Simulation summary

With r2SCAN meta-GGA, we obtain for cerium on a lattice site (Ce_C) in C (Fd-3m) (electrically neutral) an isotropic on-site force constant of Ce of 33.7 eV/Å².